Calculated properties

Task: estimate the vdW-DF-C09 result for Ba7In3O2 (P2/m).
Answer: mean density of states in a window of roughly ±0.4 eV centred on E_F 0.603 states/eV per atom

Task: estimate the GGA-PBEsol result for a neutral Ni vacancy in TiFeNiAl (F-43m) (32-atom cell).
Answer: mean density of states in a window of roughly ±0.4 eV centred on E_F 0.621 states/eV per atom, spin polarization around the Fermi energy 3.90 % and cell spin magnetic moment 1.175 μB

Task: estimate the r2SCAN+SOC result for Pd4Nb (I4/m, #87).
Answer: mean density of states in a window of roughly ±0.4 eV centred on E_F 0.717 states/eV per atom

Task: estimate the BEEF-vdW result for Sn5In4 (I4/mmm, #139) (remark: doubtful).
Answer: mean density of states in a window of roughly ±0.4 eV centred on E_F 0.466 states/eV per atom

Q: What does WC give for W3Ta5 (R32, #155)?
A: The mean density of states in a window of roughly ±0.4 eV centred on E_F is 1.000 states/eV per atom.

Q: What does r2SCAN+D3(BJ) give for Sr substituting for Ti (12-fold site) in Ti5Se4 (I4/m) (1 in 15)?
A: The mean density of states in a window of roughly ±0.4 eV centred on E_F is 0.779 states/eV per atom.

Q: What does SOGGA give for NiIn2Co5 (Cm, #8)?
A: The mean density of states in a window of roughly ±0.4 eV centred on E_F is 1.148 states/eV per atom, the spin polarization around the Fermi energy is -62.16 % and the largest on-site spin moment is 1.825 μB.

Q: What does optB86b-vdW give for Ti5P3 (P63/mcm, #193)?
A: The mean density of states in a window of roughly ±0.4 eV centred on E_F is 0.870 states/eV per atom.

Task: estimate the HSE result for a Zn-for-Ge substitution (ZnGe) in TaHfGe (I4/mmm, #139) (1 in every 10 substituted).
Answer: mean density of states in a window of roughly ±0.4 eV centred on E_F 0.413 states/eV per atom

Task: estimate the BEEF-vdW result for a Pb-for-Sb substitution (PbSb) in USbBi (P4/nmm, #129) (1 in every 8 substituted).
Answer: mean density of states in a window of roughly ±0.4 eV centred on E_F 1.960 states/eV per atom, cell spin magnetic moment 0.048 μB and largest on-site spin moment 2.298 μB

Q: What does HSE give for Ga2CuInO4 (C2/m, #12)?
A: The mean density of states in a window of roughly ±0.4 eV centred on E_F is 0.052 states/eV per atom.

Q: What does GGA-PBEsol give for a Mn-for-Fe substitution (MnFe) in Pd5Fe4 (I4/mmm, #139) (1 in every 12 substituted)?
A: The mean density of states in a window of roughly ±0.4 eV centred on E_F is 0.909 states/eV per atom, the spin polarization around the Fermi energy is -52.12 %, the cell spin magnetic moment is 41.22 μB and the largest on-site spin moment is 3.671 μB.

Q: What does GFN1-xTB (tight binding) give for WMoS3 (Pm, #6)?
A: The mean density of states in a window of roughly ±0.4 eV centred on E_F is 0.355 states/eV per atom and the enthalpy of mixing ΔH_mix from the P21/m end members Mo2S3 and W2S3 is -30.23 meV per atom.

Q: What does r2SCAN+D3(BJ) give for a Bi-for-Nb substitution (BiNb) (site 2 of 2) in MoNb2SnS8 (P3m1, #156) (1 in every 6 substituted)?
A: The mean density of states in a window of roughly ±0.4 eV centred on E_F is 0.236 states/eV per atom, the spin polarization around the Fermi energy is -22.16 % and the largest on-site spin moment is 0.460 μB.

Task: estimate the LDA result for a neutral vacancy on the O sublattice (VO) (next to 1 Hf and 2 Ti) in Ti2WHfO8 (C222, #21) (36 atoms/cell).
Answer: mean density of states in a window of roughly ±0.4 eV centred on E_F 0.600 states/eV per atom, spin polarization around the Fermi energy 28.86 %, cell spin magnetic moment 3.82 μB and largest on-site spin moment 0.617 μB

Q: What does HISS give for a neutral vacancy on the Mg sublattice (VMg) in In3PtIr2Mg3 (P-62m, #189) (27 atoms/cell)?
A: The mean density of states in a window of roughly ±0.4 eV centred on E_F is 0.340 states/eV per atom.